Ti diffusion along the [1-210] symmetric tilt boundary with a (20-21) boundary plane in hcp Ru was studied in r2SCAN (remark: this method missed its lab check), where its sum of migration energy along [1-210] and any defect formation energy equals 3.13 eV, its sum of migration energy along [10-1-4] and any defect formation energy equals 4.51 eV, its activation energy difference relative to bulk diffusion, along the easiest direction equals -1.93 eV and its ΔQ + E$_{seg}$ for the direction of lowest activation energy, with ΔQ = Q$_{gb}$ − Q$_{bulk}$ equals -2.42 eV. sulfur migration along a Σ5 [001](310) symmetric tilt grain boundary of bcc-Mo was studied in PBEsol (remark: the same calculation in r2SCAN missed its lab check), where its sum of migration energy along [001] and any defect formation energy equals 1.23 eV, its sum of migration energy along [1-30] and any defect formation energy equals 1.23 eV, its activation energy difference relative to bulk diffusion, along the easiest direction equals -1.88 eV and its ΔQ + E$_{seg}$ for the direction of lowest activation energy, with ΔQ = Q$_{gb}$ − Q$_{bulk}$ equals -3.93 eV. volume diffusion of germanium in copper was studied in PBEsol (remark: the same calculation in r2SCAN missed its lab check), where its Q = E$_{f}$ + E$_{m}$ (E$_{f}$ = 0 if no defect must form) equals 1.88 eV. Within r2SCAN, Cu diffusion along the symmetrical [1-10] tilt boundary (Σ = 3, (111) boundary plane) in face-centred cubic Rh (remark: this method missed its lab check) is found to have a sum of migration energy along [1-10] and any defect formation energy of 3.11 eV, a sum of migration energy along [11-2] and any defect formation energy of 3.11 eV, an activation energy difference relative to bulk diffusion, along the easiest direction of -0.33 eV and a ΔQ + E$_{seg}$ for the direction of lowest activation energy, with ΔQ = Q$_{gb}$ − Q$_{bulk}$ of -0.43 eV.